We ran PBEsol ΔSCF on r2SCAN+rVV10 geometries on a surface Ti atom (bonded to 5 N, and to O of the adsorbate; level with the adsorbate-free surface's top heavy atom; one of 2 alike) beside intact adsorbed CO2 on bare TiN(100) (coverage 0.86 per nm²) (remark: its lab check passed, but had no case like this) and found that its core-level Ti 2p3/2 binding-energy shift (relative to the substrate's own line) is 0.25 eV. When a surface Ti atom (bonded to 2 H and 8 Si; level with the adsorbate-free surface's top heavy atom) beside intact adsorbed H2 on bare, unpassivated (001) surface of the C54 polymorph of TiSi₂ (coverage 0.64 per nm²) is calculated with r2SCAN ΔSCF on r2SCAN+rVV10 geometries (remark: its lab check passed, but had no case like this; the thin slab distorts; the surface is metastable, as it has a lower form), the core-level Ti 2p3/2 binding-energy shift (relative to the substrate's own line) is 0.37 eV, the initial-state part of the Ti 2p3/2 shift (relative to the substrate's own line) is 0.67 eV and the final-state (screening) part of the Ti 2p3/2 shift (relative to the substrate's own line) is -0.30 eV.